Computed values

We ran PBEsol on In2CuSnAu2 [P-4m2] and found that its density of states within about 0.2 eV of the Fermi level is 0.369 states/eV per atom.
We ran PBEsol on TlYSe2 [P63/mmc] (+2% (0001) biaxial strain, out-of-plane dimension fixed) and found that its static dielectric constant is 23.9.
We ran PBEsol on IrY [P63/mmc] (remark: doubtful) and found that its Drude plasma energy (in the basal plane) is 3.639 eV.
When Zn2Pb3Te5 [I-4m2] is calculated with PET-MAD-S 1.6 (machine-learned potential), the volume is 38.8 Å³ per atom.
When RhRu [P4/mmm] is calculated with PBEsol, the transverse speed of sound in a polycrystal is 4.006 km/s and the elastic Debye temperature is 556.7 K.
We ran vdW-DF-C09 on Ba4AsCl5 [Immm] and found that its volume is 34.9 Å³ per atom.
When TaLaN2S [P4mm] is calculated with PET-OMat-S (machine-learned potential), the formation energy is -1.52 eV per atom.
When CaHgC4N4S4 [I-4] is calculated with HSE06, the theoretical band gap is 3.42 eV.
When AlCu2Sr [C2/m] is calculated with r2SCAN+D3(BJ)-ATM (remark: doubtful: the k-mesh, or the interpolation on it, may be too coarse), the density of states within about 0.4 eV of the Fermi level is 0.498 states/eV per atom.
We ran PBEsol on Ta2FeCoCu4 [Cmmm] and found that its bulk modulus is 218 GPa.
We ran r2SCAN on CeCo2P2 [I4/mmm] (remark: doubtful) and found that its volume is 14.4 Å³ per atom.
We ran r2SCAN on MgNbPt2 [P4/mmm] and found that its lowest optical phonon at the zone centre (negative if imaginary) is 90.01 cm⁻¹.